Within PBEsol, TlGaBi2 [P4/mmm] (uniaxial [100] strain of -1.6%) is found to have an average volume per atom of 27.8 Å³ per atom.